- Al2O3 (amorphous) between the (111) faces of two platinum electrodes, Al atom (bonded to 3 O at 1.80 to 1.86 Å and 2 Pt at 2.45 to 2.83 Å; 2.2 Å into the amorphous Al2O3 from the electrode's outer plane) in a stack: r²SCAN ΔSCF (remark: atoms' shifts narrowly missed their lab check; one small model of the interface; the shift's zero is unsure by a few tenths of an eV; the frozen core made Al's shifts 12% off in test molecules) aluminum 2p binding energy minus its average over the amorphous Al2O3 region 3 to 5.5 Å away from the metal -0.33 eV
- all-amorphous Al2O3-on-SiO2 stack, Al atom (bonded to 4 O at 1.75 to 1.80 Å; 2.4 Å from the defect's centre; 4.2 Å into the amorphous Al2O3 from the interface) at an O vacancy (charge +2; 4.4 Å into the amorphous Al2O3 from the interface) in a stack: HSE06 ΔSCF (remark: atoms' shifts narrowly missed their lab check; one small model of the interface; includes a wider rearrangement of the stack; the frozen core made Al's shifts 12% off in test molecules; not converged with the cell's size) Al 2p core-level shift relative to the same atom in the defect-free structure 2.20 eV
- wurtzite aluminum nitride, defect pair of a N monovacancy and an Al monovacancy (V_N–V_Al), charge 0, atom: Al with 3 N at 1.80 to 1.82 Å, 2.3 Å from the defect: r²SCAN ΔSCF (remark: such values missed their lab check, which had only other elements; less sure, as charge may have moved towards the hole) Al 2p core-level binding energy shift from the defect-free crystal 1.01 eV, screening contribution to the Al 2p binding-energy shift with respect to the pristine crystal -0.08 eV
- 4H-SiC(0001) with an overlayer of Al2O3, Al atom (bonded to 4 O at 1.81 to 2.27 Å, 2 C at 2.12 to 2.33 Å and 1 Si at 2.49 Å; 2.3 Å from the defect's centre; 0.8 Å into the amorphous Al2O3 from the interface at the C face (000-1) of 4H-SiC) at a C dangling bond (backed by three Si) (charge -1; 0.9 Å into the 4H-SiC from the interface at the C face (000-1) of 4H-SiC) in a stack: r²SCAN ΔSCF on HSE06 geometries (remark: atoms' shifts narrowly missed their lab check; one small model of the interface; the frozen core made Al's shifts 12% off in test molecules) Al 2p chemical shift from the average binding energy in the bulk-like region of the amorphous Al2O3 in the absence of the defect -1.19 eV
- α-alumina (space group R-3c), F incorporated on the O sublattice (F_O), charge -1, atom: Al with 4 O at 1.86 to 2.42 Å and 1 F at 1.91 Å, 1.5 Å from the defect: PBEsol ΔSCF on r²SCAN geometries (remark: such values missed their lab check, which had only other elements) Al 2p core-level binding energy shift from the defect-free crystal -0.90 eV
- (0001) Al0.25Ga0.75N capped with Al2O3, Al atom (bonded to 4 O at 1.78 to 1.88 Å; 2.0 Å from the defect's centre; 4.9 Å into the amorphous Al2O3 from the interface at the Ga face (0001) of Al0.25Ga0.75N) at an O vacancy (charge 0; 3.9 Å into the amorphous Al2O3 from the interface at the N face (000-1) of Al0.25Ga0.75N) in a stack: r²SCAN ΔSCF on HSE06 geometries (remark: atoms' shifts narrowly missed their lab check; one small model of the interface; the glass has partly ordered; the frozen core made Al's shifts 12% off in test molecules; includes this model's interface dipole) Al 2p binding energy minus its average over interior sites of the Al0.25Ga0.75N without the defect 0.63 eV
- InGaZnO4 (space group P2/m), Al on Ga's site next to interstitial O, Ga and Zn ordered in rows, charge -2, atom: Al with 5 O at 1.74 to 2.12 Å, part of the defect: r²SCAN ΔSCF (remark: such values missed their lab check, which had only other elements) Al 2p BE shift referenced to the aluminum-on-gallium defect with charge 0 -0.98 eV, initial-state term of ΔEB(Al 2p) (reference: Al on the Ga site, defect charge 0) -0.98 eV, final-state relaxation contribution to the Al 2p BE shift (reference: Al on the Ga sublattice at charge 0) 0.00 eV
- TiN(001)–amorphous Al2O3–TiN(001) junction, Al atom (bonded to 5 O at 1.80 to 2.06 Å and 1 N at 2.06 Å; 2.1 Å into the amorphous Al2O3 from the electrode's outer plane) in a stack: r²SCAN ΔSCF (remark: atoms' shifts narrowly missed their lab check; one small model of the interface; the stack has a lower, rebuilt form; the shift's zero is unsure by a few tenths of an eV; the frozen core made Al's shifts 12% off in test molecules) aluminum 2p binding energy minus its average over the amorphous Al2O3 region 3 to 5.5 Å away from the metal -0.99 eV
- amorphous Al2O3 on SnO(001), Al atom (bonded to 4 O at 1.74 to 1.81 Å; 5.7 Å into the amorphous Al2O3 from the interface) in a stack: PBEsol ΔSCF on HSE06+D3(BJ) geometries (remark: atoms' shifts narrowly missed their lab check; one small model of the interface; the frozen core made Al's shifts 12% off in test molecules) Al 2p binding energy shift relative to the average inside the amorphous Al2O3 0.00 eV, initial-state contribution to the Al 2p core-level shift relative to the mean line inside the amorphous Al2O3 -0.04 eV, screening contribution to the Al 2p binding energy shift relative to the average in the amorphous Al2O3 interior 0.04 eV
- hexagonal gallium nitride, defect pair of an interstitial H atom and Al incorporated on the Ga sublattice (H_i–Al_Ga), charge +1, atom: Al with 4 N at 1.87 to 1.90 Å, part of the defect: PBEsol ΔSCF on r²SCAN geometries (remark: such values missed their lab check, which had only other elements) Al 2p BE shift referenced to the aluminum-on-gallium defect with charge 0 0.38 eV
- amorphous Al2O3 on ZnO(11-20), Al atom (bonded to 5 O at 1.80 to 1.86 Å; 4.7 Å into the amorphous Al2O3 from the interface) in a stack: PBEsol ΔSCF on HSE06 geometries (remark: atoms' shifts narrowly missed their lab check; one small model of the interface; the frozen core made Al's shifts 12% off in test molecules) Al 2p binding energy shift relative to the average inside the amorphous Al2O3 -0.35 eV, initial-state contribution to the Al 2p core-level shift relative to the mean line inside the amorphous Al2O3 -0.33 eV, screening contribution to the Al 2p binding energy shift relative to the average in the amorphous Al2O3 interior -0.02 eV
- amorphous Al2O3 between W(110) electrodes with 6.2 more O per nm², Al atom (bonded to 3 O at 1.79 to 1.93 Å and 2 W at 2.62 to 2.73 Å; 2.1 Å into the amorphous Al2O3 from the electrode's outer plane) in a stack: LAK ΔSCF on r²SCAN geometries (remark: atoms' shifts narrowly missed their lab check; one small model of the interface; the stack has a lower, rebuilt form; the shift's zero is unsure by a few tenths of an eV; the frozen core made Al's shifts 12% off in test molecules) aluminum 2p binding energy minus its average over the amorphous Al2O3 region 3 to 5.5 Å away from the metal -1.69 eV
- monoclinic hafnium oxide (space group P2_1/c), defect pair of Al incorporated on the Hf sublattice and Al incorporated on the Hf sublattice (Al_Hf–Al_Hf), charge -2, atom: Al with 5 O at 1.85 to 2.02 Å, part of the defect: PBEsol ΔSCF on r²SCAN geometries (remark: such values missed their lab check, which had only other elements) Al 2p BE shift referenced to the aluminum-on-hafnium defect with charge -1 -0.24 eV
- monoclinic HfO2(001) between Ti3AlC(001) electrodes, Al atom (bonded to 1 O at 1.90 Å and 7 Ti at 2.73 to 3.10 Å; in the electrode's outer plane) in a stack: PBEsol ΔSCF on r²SCAN geometries (remark: atoms' shifts narrowly missed their lab check; one small model of the interface; the stack's own moments are left out; the frozen core made Al's shifts 12% off in test molecules) ΔEB(Al 2p) relative to the mean line inside the electrode 0.69 eV, initial-state Al 2p binding-energy shift with respect to the average line position in the electrode interior 0.68 eV, final-state contribution to the Al 2p core-level shift relative to the mean line inside the electrode 0.01 eV
- all-amorphous Al2O3-on-InGaZn4O7 stack, Al atom (bonded to 4 O at 1.70 to 1.80 Å; 1.8 Å from the defect's centre; 3.3 Å into the amorphous Al2O3 from the interface) at an O vacancy (charge +2; 5.1 Å into the amorphous Al2O3 from the interface) in a stack: r²SCAN ΔSCF on HSE06 geometries (remark: atoms' shifts narrowly missed their lab check; one small model of the interface; includes a wider rearrangement of the stack; the frozen core made Al's shifts 12% off in test molecules) Al 2p chemical shift from the average binding energy in the bulk-like region of the amorphous Al2O3 in the absence of the defect 0.64 eV